Simulation summary

formula; space group; system; theory; remark; result; experimental value
Ru(EtCp)2 adsorbed on Ru(10-11); -; -; r2SCAN+rVV10//rev-vdW-DF2; the same calculation in rev-vdW-DF2 missed its lab check; "adsorption energy (negative if bound) -2.07 eV; formation energy (against Ru(s), CH4(g) and H2(g)) 13.78 eV"; -
amorphous indium gallium zinc oxide with an atomic ratio of In:Ga:Zn = 2:2:1; -; In atom (bonded to 6 O at 2.03 to 2.42 Å), non-defective cell, melt-quench realization 8; r²SCAN; "such values missed their lab check, which had only other elements; a learned potential made the glass"; "quadrupole coupling C_Q of ¹¹⁵In -319 MHz; field-gradient asymmetry η 0.64"; -
C40 VSi₂; -; -; GGA-PBEsol; -; "lattice constant a 4.5224 Å; lattice constant c 6.3222 Å"; a = 4.562 Å (hexagonal)
gas-phase dissociative ionization e⁻ + AlH2Ph → AlHPh⁺ + H + 2 e⁻; -; -; ωB97M-V//ωB97X-D3(BJ); not checked against measurements; thermochemical threshold energy at 0 K 10.03 eV; -
WSi₂; I4/mmm; arsenic on the silicon sublattice at the (110) stacking fault, displacement vector 1/4[1-11]; RPBE on r2SCAN geometries; not checked against measurements; "segregation energy (on the site nearest the fault plane, negative if bound) 0.241 eV; segregation energy (on the lowest site near the fault, negative if bound) 0.029 eV"; -
2H-MoSe₂; -; Ni interstitial defect (Niᵢ), μ_i = μ_i(pure element) for every species; HSE; "a lower state may be missing; a hybrid suits this metal reservoir poorly; not checked against measurements"; "formation energy with Fermi level in mid gap 0.88 eV; most stable charge with Fermi level in mid gap 0.00 e; formation energy with Fermi level at valence band top (charge +1) 0.31 eV; formation energy with Fermi level at valence band top (charge 0) 0.88 eV"; -
bare CaO(100); -; reaction Ca* + Al(CH3)3(g) → [1 Al in Ca's place, with 1 CH3 adsorbed]* + Ca(CH3)2(g) at a top Ca atom (originally bonded to 5 O), 1.37 nm² cell; RPBE//r2SCAN+rVV10; not checked against measurements; reaction energy of the conversion 2.69 eV; -
amorphous InGaZnO₄ cooled from the melt at 3 K/ps; -; "O atom (bonded to 1 In and 2 Ga; 3.71 Å from the defect) at interstitial H (charge -1; as H on metal; nearest metals Zn at 1.8 Å, In at 1.9 Å, Zn at 2.5 Å, In at 3.4 Å and Zn at 3.5 Å)"; HSE06 on r2SCAN geometries; "such values missed their lab check; a learned potential made the glass; usually not the lowest form at this charge; includes a lasting rearrangement of the glass"; quadrupole coupling C_Q of ¹⁷O 4.34 MHz; -
the aqueous cleavage of the Si-C bond of Si(CH3)2(OH)-CH3 (a cluster model of a low-k organosilicate) by F⁻; -; 3 further explicit waters, etchant at 1 mol/L, direct path with no adduct; B3LYP-D4/C-PCM; this method missed its lab check; Gibbs energy rise at 25 °C (between the two points that set ωB97M-V's barrier) 194.8 kJ/mol; -
one Ag adatom on freestanding perfect 1H-MoS₂ monolayer with the in-plane lattice expanded by 4% biaxially; -; saddle-point geometry for through-sheet diffusion; r2SCAN+rVV10; -; deformation energy of the sheet 5.20 eV; -
CH₃OH on Cp-precovered Mo(110) (2.3 Cp/nm²); -; surface cell area 1.75 nm²; RPBE//rev-vdW-DF2; the same calculation in rev-vdW-DF2 missed its lab check on clean surfaces; adsorption energy (negative if bound) 0.12 eV; -
Si–O bond-breaking reaction in H₂SO₄-assisted aqueous hydrolysis of a low-k organosilicate, modeled by the Si(CH₃)₃-OSiH₃ cluster; -; 3 more waters included explicitly, 1 mol dm⁻³ etchant with its components already associated, proceeds associatively; ωB97M-V/SMD//B3LYP-D4; "this method missed its lab check; the change with temperature is unreliable"; "Gibbs energy barrier at 80 °C (largest rise from the reactants or any minimum reached first) 96.8 kJ/mol; log10 of the Eyring rate per bond in s⁻¹ (80 °C, 1 mol/L of preassociated etchant) -1.5; Gibbs energy barrier at 160 °C (largest rise from the reactants or any minimum reached first) 110.7 kJ/mol; log10 of the Eyring rate per bond in s⁻¹ (160 °C, 1 mol/L of preassociated etchant) -0.4"; -
H-terminated diamond(111) (one H per surface C atom); -; band of the symmetric C-H stretch of CH3 bonded to Si (3 modes per cell) at the reacting site after the step C-H* + SiMe3(NMe2) → C-SiMe3* + HNMe2, cell area 0.9 nm²; rev-vdW-DF2; "not checked against measurements; the product may have lower forms"; infrared intensity (per cell, field normal to the surface) 16 km/mol; -
gaseous HfCl2(NMe2)⁺; -; singlet, cation of: dichloro(dimethylamido)hafnium; ωB97X-D3(BJ); -; zero-point energy 2.319 eV; -
monoclinic ZrO₂, space group P21/c, with Ge substituted on 6.25% of the cation sublattice; -; lattice-matched to the polar phase's (001) plane under +3% biaxial strain, own minimum-energy orientation, cation disorder from a single Zr₃₀Ge₂O₆₄ SQS; r2SCAN+rVV10; -; "mean Bader charge of Ge 2.50 e; mean Bader charge of Zr 2.68 e; mean Bader charge of O -1.34 e"; -
Ti(CH3NCH2)(N(CH3)2)2Cp adsorbed on Si-terminated C54-TiSi2(111); -; -; RPBE//rev-vdW-DF2; the same calculation in rev-vdW-DF2 missed its lab check; formation energy (against Ti(s), CH4(g), NH3(g) and H2(g)) 12.75 eV; -
the gas-phase reaction ZrCp(NMe2)3 + HF → ZrCpF(NMe2)2 + HNMe2; -; -; ωB97M(2)//PBE0-D3(BJ); "not checked against measurements; the reactants first form a complex; the barrier from the reactants' complex may be much higher"; activation enthalpy at 298 K (one step, from separated reactants) -52.9 kJ/mol; -
Si(110) at 1 ML H coverage (one H on every top-layer Si); -; reaction Si-H* + SiH3Cl → Si-Cl* + SiH4, 1.25 nm² supercell; rev-vdW-DF2//r2SCAN+rVV10; r2SCAN+rVV10 missed its lab check on barriers; "activation barrier (from the adsorbed state) 1.75 eV; transition-state energy (relative to the separated reactants) 1.53 eV"; -
an isolated pair of neutral Na and Te atoms; -; lowest electronic state found, head-on collision, by centre-of-mass energy; scalar-relativistic LDA; not checked against measurements; "distance of closest approach (at 1000 eV) 0.515 Å; distance of closest approach (at 3000 eV) 0.3452 Å"; -
Mo_Al in Al₃Ta(110) (Al termination, depth 1.1 Å); -; -; RPBE on rescaled rev-vdW-DF2 geometries; the same calculation in rev-vdW-DF2 missed its lab check on pure metals; "substitution energy (Mo taken from solid Mo, Al returned to solid Al) 0.99 eV; segregation energy (from the like site 4.0 Å deep, negative if this site is favored) -0.32 eV"; -
MeSO3H adsorbed on bare β-Mo2N(001); -; coverage 0.69 per nm², intact; vdW-DF2; "the surface is metastable, as it has a lower form; at best metastable, as a reacted form is lower in r2SCAN+rVV10"; shortest bond from adsorbate O to surface Mo 2.39 Å; -
N DB with two Si back bonds near the Si₄O₅N₂/(001) Si interface; -; 3.7 Å into the amorphous Si4O5N2 from interface 2, total charge 0, reaction: N• + H2 → N-H + H; r²SCAN; "one path at one site in one model; the reactants have a lower arrangement; only H's modes are counted; not checked against measurements"; "zero-point correction to the forward barrier (with hydrogen) -0.082 eV; zero-point correction to the forward barrier (with deuterium) -0.058 eV; zero-point correction to the reverse barrier (with hydrogen) -0.050 eV; zero-point correction to the reverse barrier (with deuterium) -0.036 eV; zero-point correction to the reaction energy (with hydrogen) -0.032 eV; zero-point correction to the reaction energy (with deuterium) -0.022 eV"; -
gaseous FeH(CO)3; -; name: tricarbonylhydridoiron; binary-encounter-Bethe (BEB) theory on Hartree-Fock orbitals with an ωB97M-V threshold; "not checked against measurements; Hartree-Fock's electronic state may differ from DFT's"; "total electron-impact ionization cross section at 8 eV 0.00646 Å²; total electron-impact ionization cross section at 10 eV 0.193 Å²; total electron-impact ionization cross section at 12 eV 0.401 Å²; total electron-impact ionization cross section at 15 eV 0.917 Å²; total electron-impact ionization cross section at 20 eV 2.29 Å²; total electron-impact ionization cross section at 30 eV 5.58 Å²"; -
amorphous SiO₂ with a surface OH concentration of 4.1 × 10¹⁴ cm⁻²; -; etch step (*O)3Si(OH) + HF(g) → (*O)3SiF + H2O(g) (HF replacing OH), four-coordinate silicon site, initial bond distances to oxygen 1.59, 1.61, 1.64 and 1.65 Å, 1.45 nm² cell; transition-state theory on rev-vdW-DF2//r2SCAN+rVV10; "r2SCAN+rVV10 missed its lab check on barriers; a lower path may exist; one patch of a glass that a learned potential made; one site of one small amorphous model; the surface is metastable, as it has a lower form"; "log10 of the rate of crossing the barrier in s⁻¹ (from the gas at 1 Torr, per free site, 250 °C) -4.8; log10 of the rate of crossing the barrier in s⁻¹ (from the gas at 1 Torr, per free site, 600 °C) -1.9; log10 of the rate constant of crossing the barrier in s⁻¹ (from the adsorbed state, 25 °C) -10.8; log10 of the rate constant of crossing the barrier in s⁻¹ (from the adsorbed state, 250 °C) -0.7; log10 of the rate constant of crossing the barrier in s⁻¹ (from the adsorbed state, 600 °C) 4.7"; -
aqueous Si–N hydrolysis of the Si(NH₂)(OH)₂-NH₂ cluster model of SiN_x with water as the attacking species; -; extra explicit H2O: 3, medium: pure water, mechanism: associative; ωB97M-V/C-PCM//B3LYP-D4; "this method missed its lab check; the change with temperature is unreliable; ωB97M-V's Si-N barriers are far below those from measured etch rates"; "log10 of the Eyring rate per bond in s⁻¹ (80 °C, in pure water) 2.2; log10 of the Eyring rate per bond in s⁻¹ (160 °C, in pure water) 2.5"; -
gaseous BCl2(OEt); -; -; PBE0-D3(BJ); -; "shortest B-Cl distance (centre to ligand) 1.753 Å; longest B-Cl distance (centre to ligand) 1.765 Å; B-O distance (centre to ligand) 1.330 Å; intrinsic atomic orbital charge on the central B 0.34 e; Bader charge on the central B 2.18 e"; -
monoclinic Ga₂O₃; -; Mn dopant on a Ga site (MnGa), on Ga bonded to 6 O at 2.00 Å on average, magnetization 4 μB per cell at charge 0 and 5 μB per cell at charge -1; DD-r2SCAN; -; "mass-weighted displacement ΔQ between the charge states (0/-1) 2.24 amu^½ Å; largest displacement of an atom between the charge states (0/-1) 0.21 Å"; -
a-In-Ga-O (cation ratio In:Ga = 1:5); -; O atom (bonded to 1 In and 3 Ga at 1.95 to 2.19 Å), non-defective cell, melt-quench realization 1; LAK on r2SCAN geometries; "such values missed their lab check; a learned potential made the glass"; quadrupole coupling C_Q of ¹⁷O 1.84 MHz; -
dissociative attachment process e + WO₂I → I + WO₂⁻ in the gas phase; -; -; PBE0-D3(BJ)//ωB97X-D3(BJ); "not checked against measurements; includes a large, rough spin-orbit shift"; thermochemical threshold energy at 0 K 1.44 eV; -
sapphire (Al₂O₃); -; Fe dopant on an Al site (FeAl), lowest-energy structure taken separately for each charge; HSE; not checked against measurements; "relaxation volume (charge -1, Fermi level at the valence band top) 6.9 Å³; relaxation volume (charge -1, Fermi level at the conduction band bottom) -1.3 Å³"; -
asymmetric 101° grain boundary (-1 -2 0)/(0 2 1) in C49 ZrSi2; -; -; GGA-PBEsol; not checked against measurements; grain boundary energy 1.01 J/m²; -
Ir atom occupying an Ta site in amorphous Ni₅₀Ta₅₀; -; avg. over sites; RPBE on r2SCAN geometries; "not checked against measurements; a learned potential made the glass; only 2 sites gave a value; sites were chosen for an easy hop of the host's atom"; "binding energy to a neighbouring Ta vacancy (positive if they attract) -0.38 eV; barrier to hop into a neighbouring Ta vacancy 0.88 eV"; -